According to PET-OMAD-S (machine-learned potential), Fe2Zr2Ta3 (C2/m) (-2.4% biaxial strain in the (001) plane) has an elastic strain energy of 10.92 meV/atom and an average in-plane stress (σ_xx + σ_yy)/2 (tensile > 0) of -4.381 GPa.
According to DFT-PBEsol, AlGa6PSb6 (Imm2) (-1% biaxial strain in the (001) plane) (remark: doubtful: the gap is so narrow that the bands may be inverted) has a directional harmonic mean hole mass ⟨1/m_h*⟩⁻¹ of 0.180 m₀.
At the DFT-r2SCAN level, CsSe3 (P-1) (+1.6% uniaxial strain along [001]) shows a lattice constant a of 4.805 Å, a lattice parameter b of 9.943 Å, a c of 12.32 Å, a theoretical density of 4.205 g cm⁻³, an average nearest-neighbor distance ⟨d_NN⟩ of 2.686 Å and a shortest center-to-vertex distance in the Se coordination polyhedron of 2.326 Å.
At the PET-MAD-S 1.6 (machine-learned potential) level, HgLi2SiSSe3 (Cm) (remark: without LO-TO splitting) shows a maximum zone-center phonon frequency (no LO-TO splitting) of 489 cm-1.